DFT results

| Formula | Case | Method | Remark | Result |
|---|---|---|---|---|
| H-covered Si(110) | gain peak (mostly the Si-H stretch of SiH bonded to Ge and two Si) in the infrared difference spectrum (after less before, reacting groups only, field normal to the surface, 20 cm-1 line width) of the step H* + H* → H2(g) (at two bonded surface atoms (Ge-H and Ge-H)), 1.3 nm² cell | r2SCAN+rVV10 | the product may have lower forms | harmonic normal-mode frequency 2128 1/cm |
| α-cristobalite SiO2(101) with 4.9 Si-CH3 per nm² | band of the antisymmetric C-H stretch of CH3 bonded to Si (16 modes per cell), cell area 1.6 nm² | rev-vdW-DF2 | such values missed their lab check in r2SCAN+rVV10 | intensity-weighted band center in the harmonic approximation 3027 1/cm |